HSE06 on r2SCAN geometries gives an In atom (bonded to 6 O; 2.72 Å from the defect) at interstitial H (charge -1; as a hydroxyl; nearest metals In at 2.6 Å, Ga at 2.7 Å, In at 2.7 Å, In at 3.1 Å and Zn at 3.2 Å) in amorphous oxide with a metal composition of In:Ga:Zn = 10:1:1 (remark: such values missed their lab check, which had only other elements; a learned potential made the glass; metals trap two of the electrons, and in HSE06 such forms are almost never as stable as charge +1; includes a lasting rearrangement of the glass; the sign means little, as η is near 1) a quadrupole coupling C_Q of ¹¹⁵In of -120 MHz. B2GP-PLYP-D3(BJ)//ωB97X-D3(BJ) predicts that the gas-phase dissociative ionization e⁻ + GeMeI → GeI + CH3⁺ + 2 e⁻ (remark: not checked against measurements) has a thermochemical threshold energy at 0 K of 12.35 eV. B2GP-PLYP-D3(BJ)//ωB97X-D3(BJ) gives the gas-phase dissociative ionization e⁻ + ZnEt(OSiH3) → Zn(OSiH3)⁺ + C2H5 + 2 e⁻ (remark: not checked against measurements) a thermochemical threshold energy at 0 K of 11.67 eV. one-shot HSE06 on r2SCAN+rVV10 orbitals and geometries predicts that an unsupported (001) nanosheet comprising 4 cationic layers of t-Hf0.5Zr0.5O2 (P42/nmc) (hkl relative to a 3.6 Å × 3.6 Å × 5.2 Å cell, alternating Hf and Zr cation planes, unpassivated) (remark: not checked against measurements) has an energy of the crystal that it was cut from relative to the bulk monoclinic (P21/c) phase of 125.5 meV per cation.